According to MACE-MPA-0 (machine-learned potential), K2YO6I (Fm-3m) (+2% biaxial strain in the (001) plane) (remark: without LO-TO splitting) has a highest zone-center phonon frequency of 681 cm⁻¹.
At the r²SCAN level, SrCaZnTeO6 (Cm) (remark: without LO-TO splitting) shows a highest zone-center phonon frequency of 733 cm⁻¹.
According to GGA-PBEsol, CsTlBr$_2$ (R$\bar{3}$m) (remark: without LO-TO splitting) has a highest zone-center phonon frequency of 90 cm⁻¹.
At the PET-OMat-S (machine-learned potential) level, MgYZn$_2$In (I$\bar{4}$m2) (remark: without LO-TO splitting) shows a highest zone-center phonon frequency of 252 cm⁻¹.
At the HSE level, Hf$_3$SnO$_8$ (P$\bar{4}$3m) (remark: without LO-TO splitting) shows a highest zone-center phonon frequency of 745 cm⁻¹.
At the MACE-MPA-0 (machine-learned potential) level, Mn$_4$HgSeTe$_4$ (I$\bar{4}$) (remark: not the ground state; without LO-TO splitting) shows a highest zone-center phonon frequency of 185 cm⁻¹.
At the r²SCAN level, ScNb$_2$Mn$_3$ (P4/mmm) (P = 8 GPa) (remark: doubtful: the cells may be in different spin or electronic states, so their differences needn't come from the stated change; without LO-TO splitting) shows a highest zone-center phonon frequency of 277 cm⁻¹.
According to vdW-DF-C09, Mg$_2$La$_2$Pd (I4/mmm) (under biaxial strain of +3% in the (001) plane) (remark: without LO-TO splitting) has a highest zone-center phonon frequency of 212 cm⁻¹.
According to GGA-PBEsol, InGa3AsBi3 (Amm2) (+1% biaxial strain in the (001) plane, other dimensions held) (remark: without LO-TO splitting) has a highest zone-center phonon frequency of 206 cm⁻¹.
At the r²SCAN level, La$_2$PdCuGe$_2$ (P$\bar{6}$m2) (P = 1.5 GPa) (remark: without LO-TO splitting) shows a highest zone-center phonon frequency of 233 cm⁻¹.
According to r2SCAN+rVV10, PtPdSe$_4$ (P2$_1$/c) (remark: without LO-TO splitting) has a highest zone-center phonon frequency of 266 cm⁻¹.
According to PET-OMAD-S (machine-learned potential), Cu$_3$Si$_2$ (R$\bar{3}$m) (+2.25% [0001]/[1$\bar{1}$00] shear strain) (remark: without LO-TO splitting) has a highest zone-center phonon frequency of 338 cm⁻¹.
According to GGA-PBEsol, Na$_2$CdZn$_3$AlGaS$_8$ (P1) (in the unit cell of Ag$_2$CdZn$_3$AlGaS$_8$) (remark: without LO-TO splitting) has a highest zone-center phonon frequency of 465 cm⁻¹.
According to HISS, TiRhAg$_2$ (I4/mmm) (P = 4.5 GPa) (remark: without LO-TO splitting) has a highest zone-center phonon frequency of 251 cm⁻¹.
According to MACE-MPA-0 (machine-learned potential), HfNiZn$_2$ (F$\bar{4}$3m) (remark: without LO-TO splitting) has a highest zone-center phonon frequency of 188 cm⁻¹.
According to r²SCAN, Na$_2$MgZrTe$_4$ (P2/m) (remark: without LO-TO splitting) has a highest zone-center phonon frequency of 231 cm⁻¹.
At the r²SCAN level, Na$_2$Pd$_3$O$_4$ (Immm) (uniaxial strain ∥ [001]: -1%) (remark: without LO-TO splitting) shows a highest zone-center phonon frequency of 576 cm⁻¹.
At the GAM level, MgZnSi (F$\bar{4}$3m) (remark: without LO-TO splitting) shows a highest zone-center phonon frequency of 259 cm⁻¹.
At the GGA-PBEsol level, Ba4CaTe5 (R-3m) (remark: without LO-TO splitting) shows a highest zone-center phonon frequency of 185 cm⁻¹.
According to PET-OMat-S (machine-learned potential), GeSn2Te3 (P-3m1) (remark: without LO-TO splitting) has a highest zone-center phonon frequency of 141 cm⁻¹.
According to PET-OMat-S (machine-learned potential), V$_2$AlZn$_5$ (C222) (remark: without LO-TO splitting) has a highest zone-center phonon frequency of 281 cm⁻¹.
According to PET-OMat-S (machine-learned potential), MoPt$_2$Cu (Pmmm) (remark: without LO-TO splitting) has a highest zone-center phonon frequency of 208 cm⁻¹.
According to DFT-LDA, SiH$_3$I (Pmn2$_1$) (remark: without LO-TO splitting) has a highest zone-center phonon frequency of 2155 cm⁻¹.
At the HSE level, Sn2Si2CGe3 (Amm2) (at 2 GPa) (remark: without LO-TO splitting) shows a highest zone-center phonon frequency of 555 cm⁻¹.